Computed values

[PBE+D3(BJ)] ordered In0.25Ga0.75Se0.5S0.5 (P3m1), neutral V_Se center (site 1 of 2), 32-atom simulation cell, with respect to the elemental phases: formation energy = 2.77 eV
[HSE06@PBE] alpha-LiAlO2 (R-3m), (11-20) surface, 8.5 Å film: calculated band gap = 5.20 eV